Calculated properties

Formula & Space group & Theory & Enthalpy of mixing ΔH$_{mix}$ from the F$\bar{4}$3m end members InN and AlN [meV/atom] \\
\hline
AlIn3N4 & P-43m & r2SCAN+D4 & 37.95 \\